compound & symmetry & case & theory & remark & result \\
\hline
bare Cu(111) & - & W atom (in C5O5W; bonded to 5 C, and to 2 Cu of the surface) of the adsorbed product of the step W(CO)6 → W(CO)5* + CO*, coverage 1.14 per nm² & PBEsol ΔSCF on r2SCAN+rVV10 geometries & its lab check passed, but had no case like this; its calibration, in a metal, may not carry over; the product may have lower forms; less sure for a transition metal in a compound & W 4f7/2 binding energy (referenced to the Fermi level, calibrated to one measured line) 31.23 eV \\
the gas-phase protolysis Ru(CH3)Cp(CO)2 + HBr → RuCpBr(CO)2 + CH4 & - & - & ωB97X-D3(BJ) & - & entropy change at 298 K and 1 bar from the separated reactants to the singlet activated complex of step 2 of 2 -125.7 J/(mol K); zero-point vibrational energy (ZPVE) of the transition state relative to the separated reactants for singlet step 2 of 2 9.4 kJ mol⁻¹ \\
reactant complex of the gas-phase protolysis Ir(Me-amd)(CO)2 + HCl → IrCl(CO)2 + HMe-amd & - & singlet; HMe-amd: N,N'-dimethylacetamidine, Me-amd: N,N'-dimethylacetamidinate & PBE0-D3(BJ)//ωB97X-D3(BJ) & not checked against measurements & enthalpy minus the summed enthalpies of the isolated reactants, all at 298 K -37.3 kJ mol⁻¹ \\
amorphous In-Ga oxide (In:Ga = 2:1) & - & O atom (neighbours In at 2.04 Å (which has 6 O), In at 2.09 Å (6 O), In at 2.18 Å (5 O)), defect-free, quenched sample 6, rearranged to a lower form, 1 eV broadening, energy scale calibrated to ZnO's measured peak & LAK with a full core hole on r2SCAN geometries & such values missed their lab check; a learned potential made the glass & onset energy of the oxygen K-edge NEXAFS spectrum at the 0.25 Mb level 531.33 eV; center of gravity of the O K-edge absorption from 528 to 548 eV 538.37 eV; photon energy of the 1st of 2 absorption maxima at the oxygen K edge 533.1 eV; O K-edge XAS peak position (peak 2 of 2) 540.2 eV \\
gaseous Pt(CO)3(py) & - & name: tricarbonyl(pyridine)platinum & ωB97M-V without VV10//ωB97X-D3(BJ) & not checked against measurements & static electronic polarizability (αxx + αyy + αzz)/3 22.2 Å^3 \\
amorphous oxide with a metal composition of In:Ga:Zn = 10:1:1 & - & In atom (neighbours O at 2.09, 2.15, 2.16 and 2.21 Å; H at 1.74 Å; nearest metal Zn at 3.12 Å; 1.74 Å from the defect) at an O vacancy holding one H (charge -1; as H on metal; the missing O was bonded to 4 In; nearest metals In at 2.0 Å, In at 2.0 Å, In at 2.5 Å, In at 2.5 Å and Zn at 3.4 Å) & LAK ΔSCF on r2SCAN geometries & not checked against measurements; a learned potential made the glass; it may ionize in a larger cell; metals trap two of the electrons, and in HSE06 such forms are almost never as stable as charge +1; without the cell's charged background, about 0.2 eV higher per unit of positive charge & core-electron binding energy shift ΔCEBE of In 3d from the In mean in the defect-free film -0.38 eV \\
reaction [Co(H2O)6]³⁺ + C3H4N2 ⇌ [Co(C3H4N2)(H2O)5]³⁺ + H2O in aqueous solution & - & ligand, in any protonation state: imidazole & PBE0-D3(BJ)/SMD//B3LYP-D4 with 12 explicit outer waters & the same calculation in ωB97M-V/SMD missed its lab check; the method's mean absolute error on like measurements is 3.3 log units; a species may have a lower form & log10 of the association constant at 25 °C 10.7 \\
subsurface interstitial F under the Si-terminated tetragonal MoSi2(112) surface & - & the most weakly bound atom of an adsorbed layer of 9.7 F atoms/nm² (8 per cell), with the others left on the surface, most stable site 2.15 to 4.3 Å deep & r2SCAN+rVV10 on rescaled rev-vdW-DF2 geometries & the same calculation in rev-vdW-DF2 missed its lab check on pure metals; a whole plane shifted sideways, so it may depend on the slab's size & energy with respect to surface-adsorbed F 6.38 eV \\
periclase (magnesia) & - & nickel incorporated on the magnesium sublattice, q = +2 & HSE06 (partly with r2SCAN force constants) + T-matrix & not checked against measurements; the defect's scattering is probably a little low; a charged defect's resonance can depend on the cell's size & frequency of the lowest phonon-scattering resonance, sharp or broad, determined from scattering phase shifts 11 THz \\
amorphous Ga-Zn oxide (Ga:Zn = 2:1) & - & O atom (bonded to 2 Ga and 1 Zn; 3.41 Å from the defect) at interstitial H (charge -1; as a hydroxyl; nearest metals Zn at 2.3 Å, Ga at 2.5 Å, Ga at 3.1 Å, Zn at 3.4 Å and Ga at 3.4 Å) & HSE06 on r2SCAN geometries & such values missed their lab check; a learned potential made the glass; metals trap two of the electrons & ¹⁷O quadrupole coupling constant (C_Q) 4.45 MHz \\
hafnon (hafnium orthosilicate) & - & pair made of aluminum incorporated on the silicon sublattice and phosphorus incorporated on the silicon sublattice, charge -1, spin 1/2, about C1 symmetry, nucleus: Si with 4 O at 1.62 to 1.63 Å, 5.5 Å from the atom with the most spin & DD-PBE0 on HSE06 geometries & this charge is never the stable one; the isotropic part lacks core polarization & isotropic part of the ²⁹Si hyperfine tensor -1.61 MHz; ²⁹Si anisotropic hyperfine parameter b (with A∥ = a + 2b) -0.20 MHz \\
wurtzite gallium(III) nitride & No. 186 & interstitial tungsten, charge +2, spin 1, about Cs symmetry, nucleus: Ga with 4 N at 1.91 to 2.00 Å, 2.86 Å from the atom with the most spin & DD-PBE0 on HSE06 geometries & the isotropic part lacks core polarization & gallium-69 contact hyperfine constant 48.7 MHz; anisotropic part (A∥ − a_iso)/2 of the ⁶⁹Ga hyperfine interaction 2.26 MHz \\
the reaction SiH2I2* → SiH2I* + I* on Si-terminated C54-TiSi2(111) precovered with 3.7 N(CH3)2 per nm² & - & 1.36 nm² cell & rev-vdW-DF2 & the layer rearranges into a higher form than its reference, and a lower one may exist & I–Si distance in the transition state, breaking bond 2.61 Å; magnitude of the imaginary frequency at the transition state in the rigid-slab approximation 43 cm⁻¹; q_Bader(ads) at the TS -0.26 e; ΔZPE‡ (forward) -0.04 eV \\
an N dangling bond (backed by two Si) near the interface of Si3N4 on GaN(1-100) & - & 3.1 Å into the amorphous Si3N4 from interface 1, total charge 0, reaction: N• + H2 → N-H + H & r2SCAN + harmonic transition-state theory & one path at one site in one model; only H's modes are counted, with one too many at the saddle; no tunnelling; not checked against measurements & H/D KIE for the forward step at 125 °C 1.3; H/D KIE for the forward step at 400 °C 1.2; kinetic isotope effect on the reverse rate constant, kH/kD, at 125 °C 0.9; kinetic isotope effect on the reverse rate constant, kH/kD, at 400 °C 0.9 \\
cubic ordered AlSb0.75As0.25 & No. 215 & tin incorporated on the aluminum sublattice, ordered phase of the alloy & r2SCAN+rVV10 & this charge state isn't settled & shortest Sn–As bond length, q = 0 2.78 Å; distance of the Sn atom from the lattice site, charge 0 0.06 Å \\
H-Ge(111) surface with each top Ge atom singly terminated & - & etch step (*Ge)GeHCl2 + HF(g) + H2O(g) → *GeH + GeHCl2F(g) + H2O(g) (HF breaking the last Ge-Ge back bond, with H2O as the proton's relay), cell area 1.25 nm² & HSE06-D3(BJ)//r2SCAN+rVV10 & its k-points omit Γ, so the gap may be too wide & calculated pre-reaction bandgap of the thin slab with surface states 1.82 eV; energy of the highest occupied state of the initial slab, referenced to vacuum -5.32 eV; E_LUMO (slab, before reaction, vs. vacuum) -3.50 eV; calculated thin-slab band gap including surface states after the reaction step and removal of any gaseous product 1.82 eV; highest occupied eigenvalue of the reacted slab, referenced to the vacuum level, with no gas-phase products present -4.86 eV; E_LUMO − E_vac of the slab (after the step, any gaseous product desorbed) -3.04 eV \\